Simulation summary

Hf4C3N (space group Pm-3m); HISS; mean atomic volume: 12.2 Å3/atom